Simulation summary

Compound; Symmetry; Case; Theory; Remark; Result
In2Ga2N3As; P3m1; (11-20) surface, 7.1 Å film; HSE06 hybrid DFT; -; calculated bandgap energy 1.05 eV
Mg2C3; C2/m; (010) surface, 9.3 Å film; HSE03; -; IP 4.50 eV
Ga7Al3; P-1; neutral Ga vacancy (site 2 of 4), 30-atom cell; r2SCAN meta-GGA; -; near-Fermi-level density of states (DOS, window half-width ≈ 0.4 eV) 0.373 states/eV per atom
Ga3PdSc4; Pmm2, No. 25; -; r2SCAN meta-GGA; -; "cell parameter a 3.527 Å; lattice parameter b 4.189 Å; lattice parameter c 10.47 Å"
ordered CdS0.5Se0.5; Pmm2, No. 25; In_Cd (site 5 of 6), on 1 of 16 sublattice sites; HSE06 hybrid DFT; doubtful: the k-mesh, or the interpolation on it, may be too coarse; substitution energy 1.05 eV
Ag3SrSe3; R-3, No. 148; Bi_Ag, on 1 of 12 sublattice sites; rev-vdW-DF2; -; near-Fermi-level density of states (DOS, window half-width ≈ 0.4 eV) 0.447 states/eV per atom
OsHBrCl5; Cm; -; r²SCAN+D3(BJ); doubtful; direction-averaged hole mass m_h (harmonic mean) 2.097 mₑ
Al2Cu3Au; C2/c, No. 15; Pt_Au, on 1 of 8 sublattice sites; r2SCAN meta-GGA; -; "cell parameter a 5.267 Å; lattice parameter b 5.267 Å; lattice parameter c 11.86 Å; average distance from the impurity site to the 12 nearest atoms 2.654 Å; ΔV_atom/V_atom -0.336 %"
NiTa2Ge(0 1 0) slab; P21/m, No. 11; 7.2 Å thick; HISS+SOC; -; work function Φ 4.35 eV
NbTiO4; Pmma, No. 51; V_Nb (q = 0), 24-atom simulation cell, with respect to the elemental phases; optB88-vdW; doubtful: it includes the strain energy of another functional's geometry; E_form 4.69 eV
NiSe5SF2; P1, No. 1; -; r²SCAN+rVV10; doubtful: it includes the strain energy of another functional's geometry; enthalpy of mixing ΔH_mix from the P-1 end members NiS6F2 and NiSe6F2 8.339 meV atom⁻¹
NiRh3La2; R-3m, No. 166; Au_Rh, on 1 of 12 sublattice sites; r2SCAN meta-GGA; -; substitution energy 0.06 eV